Simulation summary

Crystal; Case; Theory; Total mass-weighted distortion ΔQ (0/-1) [amu^½ Å]; ΔR_max between charge states 0 and -1 [Å]
GaSb; titanium on the gallium site, total spin moment of 1 μB in the 0 charge state and 2 μB in the -1 charge state; HISS; 1.60; 0.04